Calculated properties

monoclinic HfO2 (P21/c), interstitial Mo
functional: G₀W₀@r²SCAN + r²SCAN relaxation energies
remark: a lower state may be missing; less sure for a partly filled d or f shell; the host's gap may be too narrow; not converged with the cell's size; not checked against measurements
transition level above valence band (-1/-2): 5.45 eV

low quartz (O₂Si), Mg(Si)–V(O), total magnetic moment 0 μB for q = +2 and 1 μB for q = +1, metastable configuration at q = +1
functional: DFT-r2SCAN
remark: it has rearranged away from the named sites; an unsure charge correction; one vibration describes it poorly; such barriers missed their lab check, and real ones can be far lower
classical capture barrier from the configuration-coordinate curves (hole capture at charge +1): 0.92 eV